methylated amorphous SiO2 with 2.8 Si-CH3/nm² and 1.4 OH/nm² (model of SiOCH), reaction O-H* + Ta(NMe2)5 → O-Ta(NMe2)4* + HNMe2 (Ta(NMe2)5 = pentakis(dimethylamido)tantalum) at a full inhibitor layer of bis(dimethylamino)dimethylsilane (bound by SiMe2(NMe2)2 + H* → SiC4H12N* + C2H7N; 0.7 per nm²), slab cell with a surface area of 1.45 nm² by ωB97M-V//r2SCAN+rVV10 (remark: not checked against measurements; from a constrained structure, not a true saddle; one patch of a glass that a learned potential made; the slab may have a lower form) -> apparent activation energy relative to the separated reactants 0.24 eV, E_a from the adsorbed state 1.09 eV, E_TS(inhibited) − E_TS(uninhibited), each at its best site 1.09 eV
clean Ir(111) surface, Cl atom (bonded to 3 Ir of the surface) of reacted WOCl4 (split into Cl3OW (on Ir) and Cl (on Ir)), θ = 0.98 nm⁻² by r2SCAN ΔSCF on r2SCAN+rVV10 geometries (remark: its lab check passed, but had no case like this; other products may be lower) -> binding energy E_b of the chlorine 2p3/2 level with respect to the Fermi energy after calibration to one experimental line 198.71 eV
the gas-phase reaction Ir(EtCp)(C2H4)2 + NH3 → Ir(NH2)(C2H4)2 + EtCpH by ωB97M-V//PBE0-D3(BJ) (remark: not checked against measurements; the saddle lies below the separated products; the barrier from the reactants' complex may be much higher) -> enthalpy of activation, ΔH‡, at T = 298 K for a single step, with separated reactants as the zero of enthalpy 171.6 kJ mol⁻¹, single-step activation free energy from separated reactants at 298 K and 1 bar 221 kJ mol⁻¹, single-step activation free energy from separated reactants at 500 K and 1 bar 255 kJ mol⁻¹, single-step activation free energy from separated reactants at 700 K and 1 bar 289 kJ mol⁻¹
Ru(dmbd)(CO)3 adsorbed on Al-terminated RuAl(100) precovered with 4.3 C2H5 per nm², 1.61 nm² cell, dmbd: 2,3-dimethylbutadiene by rev-vdW-DF2 -> longest Ru–C bond in the adsorbed species 2.23 Å, longest C-C bond length in the adsorbate 1.50 Å, longest C–O bond in the adsorbed species 1.16 Å